Simulation summary

compound  symmetry  method  electron band mass [m0]
orthorhombic Pb3BaS4  No. 65  r2SCAN+rVV10  0.21